Simulation summary

DFT-r2SCAN predicts that La2Rh2Au (space group Cmmm) has a magnetic moment of 0.00 μ_B/atom.
DFT-r2SCAN predicts that FeRh10B3 (space group Fm-3m) has a shear modulus of 78 GPa and a Young's modulus of 212 GPa.
DFT-r2SCAN predicts that the (301) face of Y3Cu (space group Pnma) has a surface formation energy of 1.09 J m⁻².
DFT-r2SCAN gives sodium tetratellurite (space group P-1) a magnetic moment of 0.00 μ_B/atom.
r2SCAN+rVV10 gives ordered GeSe0.8S0.2 (space group C2/m) a ΔEf of -0.16 eV atom⁻¹.
DFT-r2SCAN gives the (11-24) face of manganese monogermanide (space group P63/mmc) a vacuum work function of 4.44 eV.
DFT-r2SCAN predicts that scheelite-type barium tungstate has a theoretical density of 6.33 g/cm3, a decomposition energy (negative if stable) of -91 meV atom⁻¹ and an atomization energy per atom of 6.44 eV atom⁻¹. Experiment gives BaWO4 (I41/a) a density of 6.4 g/cm³ (tetragonal).
QSGW with the vertex predicts that SrLa2Te4 (space group I-42d) has a bandgap Eg (QSGW + vertex) of 2.20 eV and a minimum direct band gap from QSGW with vertex corrections of 2.22 eV.
DFT-r2SCAN gives Ag2CuSbS4 (space group I-4) a shear modulus of 16 GPa and a Young's modulus of 43.6 GPa.
DFT-r2SCAN gives B1 yttrium monosulfide a ΔEf of -2.26 eV atom⁻¹.
r2SCAN+rVV10 predicts that Zn3MnS4 (space group P3m1) has a shear modulus of 29 GPa and a Young's modulus of 77 GPa.
DFT-r2SCAN gives YCoGa3Ge (space group I4mm) a magnetic moment of 0.00 μ_B/atom.
r2SCAN+rVV10 predicts that Li2B2S5 (space group Cmcm) has a magnetic moment of 0.00 μ_B/atom.
DFT-r2SCAN predicts that the (10-10) face of MAX-phase Ti2GeC has a vacuum work function of 4.05 eV.
DFT-r2SCAN predicts that the (010) face of WIr2 (space group Pnma) has a surface formation energy of 3.06 J m⁻².
DFT-r2SCAN predicts that zircon-type scandium arsenate (space group I41/amd) has a compression modulus of 162 GPa.
DFT-r2SCAN predicts that Th5PSe4 (space group I4/mmm) has a theoretical band-gap energy of 0.00 eV.
DFT-r2SCAN predicts that Fe2Co3 (space group I4/mmm) has a theoretical density of 8.48 g/cm3, a decomposition energy (negative if stable) of 0 meV atom⁻¹, an atomization energy per atom of 4.88 eV atom⁻¹ and a Fermi-level density of states of 0.42 per eV per atom.
DFT-r2SCAN gives K2Ti(OH)6 (space group R-3) a theoretical density of 2.57 g/cm3, a decomposition energy (negative if stable) of 6 meV atom⁻¹ and an atomization energy per atom of 4.21 eV atom⁻¹.
DFT-r2SCAN predicts that NbVSnC (space group P-3m1) (no spin) has a theoretical density of 7.73 g/cm3, an atomization energy per atom of 5.92 eV atom⁻¹ and a Fermi-level density of states of 0.514 per eV per atom.
DFT-HSE06 predicts that AgZn2GaS4 (space group I-4) has a theoretical smallest direct gap of 2.49 eV.
DFT-r2SCAN gives TiTa2C3 (space group Immm) a compression modulus of 315 GPa.
diffusion Monte Carlo on cohesion (with LDA's fixed nodes) predicts that K2NaH2IO6·4H2O (space group P-1) has an E_coh (DMC) of 3.45 eV atom⁻¹.
derived from diffusion Monte Carlo on cohesion (with LDA's fixed nodes) and from the RPA on formation and cohesion (on r2SCAN's orbitals) predicts that Na3BS3 (space group C2/c) has a cohesive-energy deficit in the random-phase approximation (RPA) of 0.14 eV atom⁻¹.